1. monoclinic HfO₂ in P2₁/c, monoclinic, (Sr_Hf + Hᵢ) complex, charge -1, atom: Hf with 7 O at 2.08 to 2.18 Å and 1 H at 2.36 Å, 2.4 Å from the defect: r2SCAN meta-GGA net Bader charge on Hf in the ground state 2.63 e, defect-induced change in the Bader charge on hafnium -0.02 e
2. OH-terminated α-cristobalite SiO₂(101) with 4.9 single Si-OH groups per nm², loss peak (mostly the C-O stretch of CO bonded to Ru) in the infrared difference spectrum (after less before, reacting groups only, field normal to the surface, 20 cm-1 line width) of the step O-Ru(C5H5)(CO)2* + H2O → O-Ru(OH)(CO)2* + CpH (earlier: RuCpEt(CO)2 binds at O-H and loses Et as C2H6), 1.6 nm² supercell: r²SCAN+rVV10 (remark: not checked against measurements; the product may have lower forms) IR band strength lost per cell, taken as that of one line with the same peak amplitude 64 km/mol